GFN1-xTB (tight binding) gives GeSi5N8 [Pm, monoclinic] ((001) in-plane biaxial strain of +2.25%, no out-of-plane cell relaxation) a total energy per atom referenced to zero strain of 14.90 meV/atom and a mean biaxial stress (tension positive) of 8.784 GPa.